DFT results

## hexagonal GaN(11$\bar{2}$0) with a palmierite-type Ba$_{3}$V$_{2}$O$_{8}$(0001) overlayer
r²SCAN+rVV10 with HSE06 band edges results
valence band offset (Ba$_{3}$V$_{2}$O$_{8}$ relative to GaN): -2.00 eV
conduction band offset (Ba$_{3}$V$_{2}$O$_{8}$ relative to GaN): 0.140 eV

## Pm-3m SrTiO3(100) on Fm-3m MnSe(100)
r²SCAN+rVV10 results
interface separation energy: 1.12 J/m^2
shortest interatomic distance across the interface: 2.27 Å
interface dipole potential step ΔV: -3.36 eV

## cubic LuS(100)/hexagonal Pr(0001) interface
r²SCAN+rVV10 results
interface separation energy: 1.49 J/m^2
shortest interatomic distance across the interface: 2.85 Å
work function of LuS minus that of Pr: -0.966 eV

## monoclinic NbTe$_{2}$(20$\bar{1}$)/cubic AuZn(110) interface
r²SCAN+rVV10 results
interface separation energy: 0.861 J/m^2
shortest interatomic distance across the interface: 2.74 Å
work function of NbTe$_{2}$ minus that of AuZn: 0.189 eV

## Pd(001)–HfO$_{2}$(100) (polar orthorhombic hafnia type) interface
r²SCAN+rVV10 with HSE06 band edges results
electron injection barrier: 2.47 eV

## hexagonal SrAg$_{5}$(0001)/hexagonal NiSb(0001) interface, lattice match 4
r²SCAN+rVV10 results
shortest interatomic distance across the interface: 2.49 Å
work function of SrAg$_{5}$ minus that of NiSb: -0.364 eV

## tetragonal Sn(100)/β-Ta$_{2}$N(11$\bar{2}$$\bar{1}$) interface
r²SCAN+rVV10 results
interface separation energy: 2.38 J/m^2
shortest interatomic distance across the interface: 2.77 Å
work function of Sn minus that of Ta$_{2}$N: -0.268 eV

## La/AlSb(110) interface
r²SCAN with HSE06 band edges results
remark: this method failed a lab check: a barrier's change between two contacts on one III–V crystal; this method failed a lab check: a barrier's change between two nitrides or other such compounds on Si or Ge
electron injection barrier: 0.589 eV
hole injection barrier: 0.982 eV